Formula, Space group, Functional, Result
AsOF, Pna21, r2SCAN+rVV10, average As Bader charge 1.93 e; average O Bader charge -1.21 e; average F Bader charge -0.72 e
Sr2CsCl5, Immm, r2SCAN + spin-orbit coupling, spin-orbit-induced spin splitting in the valence band 0.00 meV; linear-in-k valence-band spin-splitting parameter 0.00 eV Å; conduction-electron spin splitting 0.00 meV; conduction-band spin-splitting coefficient α 0.00 eV Å
AgPdMg2, P4/mmm, r²SCAN, average interband contribution to Im(ε) in the 800–2500 nm range 15
Na3Th2PuN6, C2/m, r²SCAN, energy above the ground-state hull 59 meV per atom; cohesive energy per atom 4.95 eV atom⁻¹; calculated density 7.49 g/cm3; formation energy with SOC -1.077 eV atom⁻¹